| Compound | Space group | Case | Theory | Remark | Result |
|---|---|---|---|---|---|
| Y3InP4 | Pm-3m | - | LDA | - | DOS near E_F (about ±0.2 eV) 0.231 states/eV per atom; shear modulus (VRH average) 51.74 GPa; Young's modulus (Voigt–Reuss–Hill average) 130.9 GPa; elastic stiffness constant C11 212.1 GPa; elastic stiffness constant C12 33.43 GPa; elastic stiffness constant C44 35.30 GPa |
| AlCuCoPt | P4mm | - | PBEsol | - | DOS near E_F (about ±0.2 eV) 0.846 states/eV per atom; ⟨v_F⟩ 2.576 10⁵ m/s; DOS spin polarization near E_F -46.53 %; largest local magnetic moment (spin contribution) 1.022 Bohr magnetons |
| PdFe2 | P-6m2 | - | PW91 | - | DOS near E_F (about ±0.2 eV) 1.082 states/eV per atom; DOS spin polarization near E_F -71.87 %; largest local magnetic moment (spin contribution) 2.833 Bohr magnetons |
| GaCuK2H6 | Fm-3m | under 3 GPa pressure | PBE+D3(BJ) | - | DOS near E_F (about ±0.2 eV) 0.109 states/eV per atom |
| TiS2 (titanium disulphide) | P-3m1 | -1.2% (0001) biaxial strain | LDA (VWN) | - | DOS near E_F (about ±0.2 eV) 0.226 states/eV per atom; ⟨v_F⟩ 3.879 10⁵ m/s |
| GaHg2Ni3 | P4/mmm | uniaxial strain ε = -0.75% along [110] | PBE | - | DOS near E_F (about ±0.2 eV) 0.566 states/eV per atom; elastic strain energy 0.268 meV per atom; uniaxial normal stress (compression negative) -0.747 GPa |
| SrCaRe2Bi4 | P4mm | on the lattice of SrCaMn2Bi4 | LDA | doubtful | DOS near E_F (about ±0.2 eV) 0.777 states/eV per atom |
| rock-salt aluminum monophosphide | Fm-3m | - | WC | - | DOS near E_F (about ±0.2 eV) 0.330 states/eV per atom; ⟨v_F⟩ 6.584 10⁵ m/s |